W₂MoReS₈ (Cm, #8) (-1% biaxial strain in the (100) plane) was studied in PBE+D3(BJ), where its mean atomic volume equals 17.0 Å³ per atom. Within DFT (PBE), Pd3Li3Al2 (Pmm2) is found to have a mean atomic volume of 14.4 Å³ per atom. Within SevenNet-l3i5 (machine-learned potential), In₄Al₂N₃As₃ (Cm, #8) is found to have a mean atomic volume of 19.8 Å³ per atom. Within r2SCAN meta-GGA, Pb₂CGe (R3m, #160) is found to have a mean atomic volume of 25.2 Å³ per atom.